Simulation summary

* low-cristobalite SiO₂(101) with 4.9 single silanol groups per square nanometre, reaction O-Mo(NtBu)2(NMe2)* → O-MoH(NtBu)2* + MeN=CH2 (β-hydride elimination; following O-H* + Mo(NtBu)2(NMe2)2 → O-Mo(NtBu)2(NMe2)* + HNMe2; the grafted Mo is bonded to one O of the surface), in-plane supercell area 1.63 nm²: r²SCAN+rVV10 R(Mo-H) in the transition-state geometry, new bond 1.79 Å, TS bond length of the C–H bond that is cleaved 2.09 Å, TS bond length of the Mo–N bond that is cleaved 2.21 Å, lower bound on the imaginary mode frequency at the first-order saddle point 310 cm^-1